r2SCAN meta-GGA run on amorphous InGaZnO4 (cooled at 3 K/ps), 24 In atoms, defect-free, quenched sample 7 (remark: such values missed their lab check, which had only other elements; a learned potential made the glass) finished: mean absolute ¹¹⁵In quadrupolar coupling constant C_Q over all sites = 181 MHz, mean absolute ¹¹⁵In C_Q of the 9 InO5 sites = 170 MHz, mean absolute ¹¹⁵In C_Q of the 13 InO6 sites = 183 MHz
LAK on r2SCAN geometries run on a-In–Ga–Zn–O with cation ratio In:Ga:Zn = 1:3:6, 7 In atoms, quenched, defect-free, sample ID 4 (remark: such values missed their lab check, which had only other elements; a learned potential made the glass) finished: mean absolute ¹¹⁵In quadrupolar coupling constant C_Q over all sites = 260 MHz, mean absolute ¹¹⁵In C_Q of the 3 InO5 sites = 250 MHz, mean absolute ¹¹⁵In C_Q of the 4 InO6 sites = 268 MHz
r2SCAN meta-GGA run on amorphous In-Ga-Zn oxide (In:Ga:Zn = 4:1:1), 48 In atoms, defect-free, quenched sample 1 (remark: such values missed their lab check, which had only other elements; a learned potential made the glass) finished: mean absolute ¹¹⁵In quadrupolar coupling constant C_Q over all sites = 195 MHz, mean absolute ¹¹⁵In C_Q of the 3 InO4 sites = 198 MHz, mean absolute ¹¹⁵In C_Q of the 24 InO5 sites = 199 MHz, mean absolute ¹¹⁵In C_Q of the 21 InO6 sites = 190 MHz
HSE06 on r2SCAN geometries run on a-In–Ga–Zn–O with cation ratio In:Ga:Zn = 4:2:3, 32 In atoms, quenched, defect-free, sample ID 5 (remark: such values missed their lab check, which had only other elements; a learned potential made the glass) finished: mean absolute ¹¹⁵In quadrupolar coupling constant C_Q over all sites = 210 MHz, mean absolute ¹¹⁵In C_Q of the 15 InO5 sites = 222 MHz, mean absolute ¹¹⁵In C_Q of the 16 InO6 sites = 189 MHz